Calculated properties

crystal & space group & system & method & remark & result \\
\hline
Ta(CH3)(NH2)2Cl2 + NH3 → Ta(NH2)3Cl2 + CH4 (gas-phase protonolysis) & - & - & CCSD(T)//ωB97X-D3(BJ) & the same calculation in ωB97M-V missed its lab check on activation energies; its basis overbinds saddles with such heavy atoms, so the barrier is probably too low & enthalpy of the singlet transition state relative to the separated reactants at 298 K 36.8 kJ/mol \\
α-cristobalite SiO2(101) surface with 4.9 single silanol groups/nm² & - & reaction O-GeH3* + NH3 → O-GeH2(NH2)* + H2 (co-reactant's ligand exchange; following O-H* + Ge2H6 → O-GeH3* + GeH4; the grafted Ge is bonded to one O of the surface; GeH3 = germyl), 1.63 nm² cell & r²SCAN+rVV10 & - & saddle-point distance R(Ge···N) of the bond formed in the reaction 1.98 angstrom; saddle-point distance R(H···O) of the bond formed in the reaction 1.79 angstrom; H···H distance at the TS (bond formation) 0.97 angstrom; saddle-point distance R(N···H) of the bond broken in the reaction 1.04 angstrom; saddle-point distance R(O···H) of the bond broken in the reaction 1.26 angstrom; saddle-point distance R(Ge···H) of the bond broken in the reaction 1.96 angstrom \\
Si_ad on the (110) face of Nb & - & 1.6 Si atoms/nm², most stable site & r²SCAN+rVV10 on rescaled rev-vdW-DF2 geometries & the same calculation in rev-vdW-DF2 missed its lab check on pure metals & adsorption energy of Si relative to elemental solid Si, negative if exothermic -0.51 eV \\
CH3CH2I* → CH2CH2I* + H* on Rh(111) precovered with 9.9 F/nm² & - & 1.01 nm² cell & rev-vdW-DF2 & this method missed its lab check on clean surfaces' barriers; the barrier may be too high, as the path starts above the reactants' lowest state; any barrier to entering the layer is left out & transition-state energy referenced to the vapour-phase reactant -0.69 eV \\
dissociation of adsorbed SiHCl3 into adsorbed SiCl3 and adsorbed H on Si-terminated MnP-type RhSi(011) (axes b < a < c) precovered with 12.6 Si atoms/nm² & - & 1.58 nm² cell & RPBE//rev-vdW-DF2 & the search may have missed a lower arrangement of the layer; the reactant is unbound in this method, so this means little & energy barrier for the surface reaction from the adsorbed initial state 0.50 eV \\
single Ir adatom on a free-standing pristine 1T-PtSe2 monolayer & - & - & HSE06+rVV10 on r²SCAN+rVV10 geometries & not checked against measurements; may not be converged; at its deepest site the atom has taken the place of one Pt, which it pushed off; a lower state that displaces an atom of the sheet isn't counted & through-plane migration barrier across the sheet from the deepest site 1.66 eV \\
Si(100)-p(2×2) (clean, buckled dimers) & - & C atom (bonded to 3 C) of intact adsorbed Pt(MeCp)Me3, coverage 0.85 per nm² & r²SCAN on r²SCAN+rVV10 geometries & partly dissociated, with a bond stretched by over 18%; at best metastable, as a reacted form is lower & Bader charge on C in the ground state 0.04 e \\
reaction SiH3CH3* → CH3* + SiH3* on Co/Si-terminated CoSi(100) precovered with 6.8 CH3 per nm² & - & 1.17 nm² cell & rev-vdW-DF2 & this method missed its lab check on clean surfaces' barriers; the layer rearranges into a higher form than its reference, and a lower one may exist; the clean surface was searched harder than the layer; the clean surface's value is doubtful & difference in gas-referenced transition-state energy between the covered and clean surfaces (covered − clean) 1.27 eV \\
Hf1 O2 & Pca21, No. 29 & oxygen-site carbon (C_O), on the O site with 4 Hf neighbours at a mean 2.18 Å, net spin 0 μB at charge +4 and 1 μB at charge +3, in a metastable form at charge +4 & HISS & it has rearranged away from the named sites; from an extrapolated curve; such barriers missed their lab check, and real ones can be far lower & electron capture barrier Eb (classical, CCD, initial charge state q = +4) 1.26 eV \\
the aqueous cleavage of the Al-P bond of AlCl2(H2O)-PH2 (a cluster model of AlP) by water & - & 3 further explicit waters, in pure water, hydrolysis & ωB97M-V/SMD//B3LYP-D4 & this method missed its lab check; the metal has fewer neighbors than in many solids, so may react far more easily than its film; the metal may hold too few waters; ωB97M-V's barriers on metals are below measured ones & effective activation Gibbs energy at 25 °C (maximum rise above the lowest preceding minimum, reactants included) 37.9 kJ/mol; common logarithm of the transition-state theory (TST) rate per bond per second in pure water at 25 °C 6.2 \\
amorphous In-Ga mixed oxide with a molar In-to-Ga ratio of 3:1 & - & In atom (neighbours O at 2.04, 2.15, 2.17, 2.21 and 2.27 Å; nearest metal Ga at 2.97 Å; 2.4 Å from the defect) at an O vacancy (charge +2; the missing O was bonded to 2 In and 1 Ga; nearest metals In at 2.3 Å, Ga at 2.3 Å, In at 2.4 Å, Ga at 3.2 Å and In at 3.4 Å) & HSE06 on r²SCAN geometries & such values missed their lab check, which had only other elements; a learned potential made the glass; includes a lasting rearrangement of the glass & C_Q (e²qQ/h) of ¹¹⁵In 366 MHz; quadrupolar asymmetry 0.57 \\
clean α-Al2O3(0001) & - & surface Al atom (bonded to 3 O, and to F of the adsorbate; 0.3 Å above the adsorbate-free surface's top heavy atom; one of 3 alike) beside intact adsorbed TaF5, coverage 0.73 per nm² & r²SCAN+rVV10 & - & minimum Al–O bond length 1.70 angstrom; Al-O bond length (max) 1.80 angstrom; distance from surface Al to the bonded F atom of the adsorbate 1.79 angstrom \\
hydroxylated w-ZnO(0001) with a bridging OH coverage of 5.6 nm⁻² & - & C atom (in C2H5OZn; bonded to 2 H, O and C) of the adsorbed product of the step O-ZnEt* + N2O → O-Zn(OEt)* + N2 (earlier: ZnEt2 binds at O-H and loses Et as C2H6), coverage 0.92 per nm² & PBEsol ΔSCF on r²SCAN+rVV10 geometries & its lab check passed, but had no case like this; the slab has an unscreened polarization field; the slab's own field lowers the top's lines by roughly 0.2 eV against the substrate's; the product may have lower forms & EB(C 1s) (adsorbate-free surface E_vac = 0, calibrated to one experimental line) 289.25 eV \\
the gas-phase ligand exchange GaH2F + SiH4 → GaH3 + SiH3F & - & - & ωB97M-V//ωB97X-D3(BJ) & not checked against measurements & enthalpy of the singlet transition state relative to the separated reactants at 298 K 20.2 kJ/mol \\
2H-WSe2 & - & selenium-site phosphorus (P_Se), 2H polytype, at the measured lattice, charge 0, C3v symmetry & PBEsol & - & mean P–W distance (defect P to 3 W neighbours) 2.411 angstrom \\
Ga1 N1 & - & sulfur–vacancy complex (S_N–Va_Ga), charge +1, C3v symmetry & PBEsol at r²SCAN's lattice & the ground state's spin is unsure & mean S–Ga distance (defect S to 3 Ga neighbours) 2.314 angstrom \\
solid Pd(C10H5F7NO)2 (C10H5F7NO has SMILES [O-]C(=Cc1ccccn1)C(F)(F)C(F)(F)C(F)(F)F) & - & molecular crystal, space group P21/c, 2 formula units per primitive cell & rev-vdW-DF2 & this method missed its lab check on differences between like compounds; probably too high, as the crystal has no thermal expansion or disorder; a very soft mode may overstate the entropy and pressure & entropy change on sublimation at 298 K and 1 bar 266 J/(mol K) \\
bare W(110) & - & C atom (bonded to H, 2 C and Ru, and to W of the surface) of intact adsorbed (benzene)(1,3-cyclohexadiene)ruthenium, coverage 0.88 per nm² & r²SCAN+rVV10 & partly dissociated, with a bond stretched by over 18% & carbon–hydrogen bond length 1.09 angstrom; minimum C–C bond length 1.43 angstrom; longest C–C bond length 1.52 angstrom; carbon–ruthenium bond length 2.22 angstrom; carbon–tungsten bond distance to the surface 2.48 angstrom; Δz above the uppermost heavy atom of the adsorbate-free surface 2.5 angstrom \\
In_P near the Al2O3/InP(001) interface with In termination of the InP & - & 7.8 Å into the InP from interface 2, the lower cation-terminated (001) face of InP against Al2O3, at a site bonded to 4 In & HSE06 & one site in one model; this method missed its lab check; includes rebonding & vertical charge transition level above the InP VBM (charge +2 → +1) 0.65 eV; Franck-Condon relaxation energy in charge state +1 after the vertical transition from +2 0.29 eV; vertical charge transition level above the InP VBM (charge +1 → +2) -0.06 eV; Franck-Condon relaxation energy in charge state +2 after the vertical transition from +1 0.43 eV; mass-weighted distortion ΔQ (+2/+1) 8.9 amu^½ Å \\
aqueous cleavage of the Si-O bond of Si(OH)3-OH by water (helped by ethylenediamine) & - & 3 further explicit waters, etchant at 1 mol/L, associative path & ωB97M-V/SMD//B3LYP-D4 & this method missed its lab check & gas-phase ΔEel part of the activation Gibbs energy at 25 °C 12.9 kJ/mol; solvation contribution to the Gibbs free energy of activation (implicit solvent, 25 °C) -25.6 kJ/mol; ΔZPE term of the free-energy barrier ΔG‡ at 25 °C 9.9 kJ/mol; thermal enthalpy component of the free energy barrier at 25 °C -4.3 kJ/mol; −TΔS contribution to ΔG‡ at 25 °C 58.4 kJ/mol \\
pristine Ta(110) & - & ordered monolayer of the thiol C12H10S (R-SH → RS* + ½ H2, R = biphenyl-4-yl), 4.35 molecules per nm², 2 per cell & BEEF-vdW on rev-vdW-DF2 geometries & not checked against measurements & average reaction energy per adsorbate (uncoated surface and gas as reference, negative = favourable) -2.94 eV; WF of the uncoated surface 5.00 eV \\
homogeneous gas reaction in which Ti(CH3)Cl3 and SiCl4 swap ligands to yield TiCl4 and SiCl3CH3 & - & - & ωB97X-D3(BJ) & - & ΔSr(T = 298 K, P = 1 bar) -4.5 J/(mol K); zero-point vibrational energy contribution to the heat of reaction 5.0 kJ/mol \\
amorphous InGaZnO_x (In/Ga/Zn molar ratio 1/4/1) & - & Ga atom (bonded to 4 O at 1.79 to 1.89 Å), defect-free, quenched sample 5 & r2SCAN & such values missed their lab check; a learned potential made the glass & ⁷¹Ga quadrupole coupling C_Q (eQV_zz/h) 15.7 MHz; quadrupolar asymmetry 0.43 \\
bare Cu(111) & - & Cl atom (bonded to In, and to Cu of the surface; one of 3 alike) of intact adsorbed InCl3, coverage 1.14 per nm² & RPBE ΔSCF on r²SCAN+rVV10 geometries & not checked against measurements; at best metastable, as a reacted form is lower & Cl 2p3/2 BE shift (after adding the work function of the surface without adsorbates, reference: Cl attached to In in InCl3 vapor) -3.36 eV \\
3C-SiC & F-43m & N on C's site next to a vacancy of C, 3C polytype, charge -1, Cs symmetry & HSE06 at r²SCAN's lattice & - & mean N–Si distance (defect N to 3 Si neighbours) 1.795 angstrom \\
aqueous conversion of [Ba(H2O)9]²⁺ (tricapped trigonal prismatic, singlet) to [Ba(H2O)7]²⁺ (capped trigonal prismatic, singlet) & - & balanced by liquid water & ωB97M-V/SMD//B3LYP-D4 with no outer waters & not checked against measurements & standard Gibbs energy change at 25 °C 2.5 kJ/mol \\
interstitial F in amorphous Ga2O3 & - & - & HSE06 & a learned potential made the glass; not checked against measurements; a lower hop is often missed; one hop doesn't show how mobile it is & σ(Em,min) over sites, F single hop, q = -1 0.46 eV \\
amorphous In-Ga mixed oxide with a molar In-to-Ga ratio of 1:2 & - & O atom (bonded to 3 Ga at 1.86 to 1.92 Å), defect-free, quenched sample 6 & HSE06 on r²SCAN geometries & such values missed their lab check; a learned potential made the glass & nuclear quadrupole coupling constant C_Q of ¹⁷O 6.48 MHz \\
amorphous In-Zn mixed oxide with a molar In-to-Zn ratio of 1:3 & - & H atom (of a hydroxyl; nearest O at 1.033 and 1.47 Å; its O has Zn at 1.99 Å (which has 4 O), Zn at 1.99 Å (4 O), Zn at 1.99 Å (4 O)) at interstitial H (charge +1; as a hydroxyl; nearest metals Zn at 2.4 Å, Zn at 2.4 Å, Zn at 2.5 Å, Zn at 2.5 Å and In at 3.0 Å) & LAK on r²SCAN geometries & such values missed their lab check, which had only other elements; a learned potential made the glass; includes a lasting rearrangement of the glass & ²H quadrupolar coupling constant (C_Q) 0.122 MHz; quadrupolar asymmetry 0.13 \\
C2 Si1 Ti3 & P63/mmc, No. 194 & lanthanum diffusion via vacancies, on Si's site, paired with a vacancy of Si & optB86b-vdW on r²SCAN geometries & not checked against measurements & vacancy–solute binding energy, positive for attraction -0.05 eV \\
Al2 Au1 & Fm-3m, No. 225 & gold-site germanium (Ge_Au) & optB86b-vdW on r²SCAN geometries & not checked against measurements & Ge impurity formation energy, referenced to bulk Ge and bulk Au 1.45 eV \\
amorphous Ga-Zn mixed oxide with a molar Ga-to-Zn ratio of 5:1 & - & O atom (bonded to 2 Ga and 1 Zn; 3.36 Å from the defect) at interstitial H (charge -1; as a hydroxyl; nearest metals Ga at 2.4 Å, Ga at 2.6 Å, Ga at 2.7 Å, Zn at 3.0 Å and Ga at 3.2 Å) & LAK on r²SCAN geometries & such values missed their lab check; a learned potential made the glass; metals trap two of the electrons; the sign means little, as η is near 1 & nuclear quadrupole coupling constant C_Q of ¹⁷O -3.90 MHz \\